DFT results

Formula; Symmetry; Theory; Remark; Formation energy [eV per atom]; measured
hexagonal CdP2 (cadmium diphosphide); P63/mmc, hexagonal; GGA-PBEsol; -; 0.09; -
trigonal sodium zirconium arsenide (Na2ZrAs2); P-3m1, trigonal; TPSS; -; -0.64; -
orthorhombic NaHSe (sodium hydroselenide); Amm2, orthorhombic; RPA@r2SCAN; doubtful: it includes the strain energy of another functional's geometry; -0.67; NaHSe (II, R-3m): formation enthalpy -27.8 kcal/mol
monoclinic Rb2SBr4I2; C2/m, monoclinic; BEEF-vdW; -; -0.93; -
tetragonal ordered Hf0.5Zr1.5Pd; P4mm, tetragonal; BEEF-vdW; -; -0.48; -
rhombohedral Al7As2Sb5; R3m, rhombohedral; HSE06; -; -0.35; -
rhombohedral AlGaB3N5; R3m, rhombohedral; MS0; -; -0.82; -
trigonal barium calcium phosphide (BaCa2P2); P-3m1, trigonal; r²SCAN; -; -1.35; -
rhombohedral Ga2In5As3P4; R3m, rhombohedral; GGA-PBEsol; -; -0.22; -
tetragonal cesium barium chloride (CsBaCl3); P4/mbm, tetragonal; r²SCAN; -; -2.62; -
trigonal Pb3Se2Te; P-3m1, trigonal; r²SCAN; -; -0.62; -
trigonal ordered Ga0.25Al0.75As0.75Sb0.25; P3m1, trigonal; HSE06; -; -0.46; -